DFT results

## a (001) superlattice of perovskite SrTiO3 and LaAlO3, 2 and 2 cation planes in turn, stress-free, space group P4bm, pseudocubic axes a ≤ b, single domain at 0 K and fixed strain
DFT-PBEsol results
remark: the same calculation in r2SCAN+rVV10 missed its lab check; its symmetry isn't settled; omits the quantum motion that keeps real SrTiO3 non-polar
lower bound on the mean static permittivity: 58
cross-plane static dielectric constant κ: 32.6
lower bound on the static permittivity along a: 70
lower bound on the static permittivity along b: 70
static relative permittivity along the c axis: 32.6

## Zr-doped rutile TiO2 (4 Zr replacing Ti in 8 formula units), T = 0 K, constant strain, monodomain, one unstressed quasi-random cell of Cm symmetry, axes as in the ideal rutile cell with a ≤ b
r²SCAN+rVV10 with PBEsol's Born charges and ε∞ results
remark: this method missed its lab check; the cell is polar, so this may be a frozen ferroelectric's response; its symmetry isn't settled; undoped rutile TiO2 comes out much too soft
lower bound on the mean static permittivity: 360
lower bound on the static permittivity along a: 480
lower bound on the static permittivity along b: 480
static relative permittivity along the c axis: 133

## a (001) superlattice of perovskite SrTiO3 and SrHfO3, 1 and 1 cation planes in turn, stress-free, space group Pc, pseudocubic axes a ≤ b, single domain at 0 K and fixed strain
DFT (LDA) results
remark: the same calculation in r2SCAN+rVV10 missed its lab check; the cell is polar, so this may be a frozen ferroelectric's response; its symmetry isn't settled; omits the quantum motion that keeps real SrTiO3 non-polar
lower bound on the mean static permittivity: 54
cross-plane static dielectric constant κ: 47.0
lower bound on the static permittivity along a: 58
lower bound on the static permittivity along b: 58
static relative permittivity along the c axis: 47.0